Relaxed structures from a DFT study of the reaction O-SiMe3* + WF6 → O-WF5* + SiMe3F (inhibitor's displacement; following O-H* + SiMe3(NMe2) → O-SiMe3* + HNMe2; the grafted Si is bonded to one O of the surface) on hydroxylated α-Al2O3(0001), with 15.3 bridging OH per nm²

They can include metastable forms and reference structures, such as a clean host or a free molecule. Learned potentials proposed many of the starting structures, and made any amorphous part.

A slab (Al49C3F6H29O84SiW), relaxed in r2SCAN+rVV10 with the first 35 atoms held:
173
Lattice="12.5758 0 0 -6.2879 10.891 0 0 0 25" pbc="T T F"
Al 0.001 0 6
Al 8.085 1.556 6
Al 3.594 3.112 6
Al -0.897 4.668 6
Al 7.187 6.224 6
Al 2.696 7.78 6
Al -1.796 9.335 6
O 11.002 0.59 6.137
O 1.299 1.069 6.137
O 3.871 1.453 6.137
O 6.511 2.146 6.137
O 9.383 2.625 6.137
O -0.621 3.009 6.137
O 2.019 3.702 6.137
O 4.892 4.181 6.137
O 7.464 4.565 6.137
O -2.472 5.258 6.137
O 0.401 5.737 6.137
O 2.972 6.121 6.137
O 5.612 6.814 6.137
O -4.091 7.293 6.137
O -1.519 7.677 6.137
O 1.121 8.369 6.137
O 3.994 8.848 6.137
O 6.565 9.233 6.137
O -3.37 9.925 6.137
O -0.498 10.404 6.137
O 2.074 10.788 6.137
Al 5.39 1.038 7.002
Al 0.899 2.594 7.002
Al 8.984 4.149 7.002
Al 4.492 5.705 7.002
Al 0.001 7.261 7.002
Al -4.49 8.817 7.002
Al 3.594 10.373 7.002
Al 2.695 0.519 7.279
Al 10.78 2.075 7.28
Al 6.289 3.631 7.28
Al 1.798 5.188 7.283
Al -2.694 6.742 7.281
Al 5.39 8.298 7.283
Al 0.899 9.854 7.281
O 4.276 0.065 8.277
O 6.79 0.56 8.277
O 9.598 0.933 8.278
O -0.215 1.622 8.278
O 2.298 2.115 8.275
O 5.107 2.489 8.278
O 7.869 3.177 8.28
O 10.381 3.672 8.276
O 0.616 4.048 8.28
O 3.376 4.736 8.285
O 5.89 5.225 8.274
O 8.7 5.601 8.278
O -1.111 6.287 8.283
O 1.401 6.784 8.286
O 4.202 7.152 8.289
O 6.971 7.845 8.277
O -3.091 8.338 8.275
O -0.28 8.711 8.28
O 2.475 9.401 8.283
O 4.992 9.894 8.277
O -4.774 10.269 8.276
Al 0.002 0.001 9.148
Al 3.594 3.11 9.148
Al -0.896 4.664 9.149
Al 7.185 6.22 9.148
Al -1.792 9.334 9.145
Al 8.088 1.555 9.15
Al 2.692 7.784 9.166
Al 5.391 1.038 9.608
Al 0.898 2.596 9.611
Al 8.982 4.151 9.61
Al 4.482 5.706 9.618
Al 0.001 7.259 9.616
Al -4.492 8.817 9.606
Al 3.591 10.372 9.612
O 8.363 0.12 10.466
O 11.185 0.481 10.466
O 1.112 0.965 10.464
O 3.872 1.672 10.46
O 6.697 2.033 10.467
O 9.198 2.521 10.465
O -0.627 3.234 10.451
O 2.212 3.585 10.46
O 4.711 4.075 10.464
O 7.465 4.788 10.464
O -2.285 5.149 10.465
O 0.225 5.643 10.488
O 2.949 6.337 10.5
O 5.804 6.698 10.452
O 8.299 7.189 10.461
O -1.523 7.899 10.458
O 1.304 8.246 10.492
O 3.799 8.74 10.458
O 6.565 9.459 10.455
O -3.187 9.815 10.461
O -0.681 10.3 10.457
Al 2.695 0.516 11.384
Al 10.782 2.077 11.385
Al 6.294 3.63 11.385
Al 1.808 5.167 11.417
Al -2.699 6.743 11.382
Al 5.393 8.301 11.367
Al 0.904 9.852 11.386
Al 12.554 0.018 11.719
Al 8.065 1.575 11.722
Al 3.583 3.118 11.713
Al -0.918 4.694 11.716
Al 7.163 6.247 11.718
Al -1.82 9.358 11.707
Al 2.674 7.78 11.759
O 0.63 4.201 12.517
O 4.257 7.317 12.504
O -0.279 8.882 12.548
O 6.943 0.439 12.612
H 4.818 0.601 12.649
O 9.606 1.112 12.578
O -0.416 1.543 12.626
O 2.447 1.999 12.602
H 0.342 2.152 12.623
O 5.122 2.648 12.564
O 7.667 3.099 12.627
O -2.04 3.565 12.603
H 8.421 3.712 12.644
O 3.181 4.628 12.625
O 6.045 5.11 12.616
H 3.921 5.256 12.646
O 8.705 5.77 12.566
O -1.319 6.216 12.629
H -0.597 6.866 12.616
O 6.766 7.77 12.618
O -2.944 8.226 12.601
H 7.519 8.385 12.646
O 2.284 9.321 12.635
O 5.13 9.781 12.585
O -4.769 10.433 12.564
O -2.219 10.873 12.624
H 3.047 9.924 12.65
O 1.628 6.682 12.821
H 7.344 0.156 13.437
H 2.818 1.717 13.441
H -1.675 3.292 13.447
H 0.829 4.331 13.442
H 6.464 4.814 13.428
H 4.488 7.429 13.423
H -2.56 7.952 13.437
H 5.476 9.492 13.432
H 9.751 1.415 13.474
H 5.28 2.911 13.47
H 8.866 6.039 13.47
H -0.162 9.174 13.451
H -4.592 10.689 13.469
Si 1.659 6.673 14.47
H 4.09 6.198 14.947
H -0.468 7.901 15.015
H 0.943 9.003 15.017
H 1.632 4.205 15.069
H -0.028 4.885 15.072
H 3.73 7.942 15.109
F 1.126 1.419 15.267
C 1.025 5.091 15.283
C 3.344 6.93 15.266
C 0.59 7.999 15.266
F 11.208 2.304 15.364
F 5.434 10.624 15.393
H 3.217 6.813 16.346
W -0.316 1.185 16.384
H 1.097 5.259 16.361
H 0.674 7.892 16.351
F 0.699 0.079 17.443
F 0.226 2.627 17.383
F 10.839 0.924 17.521
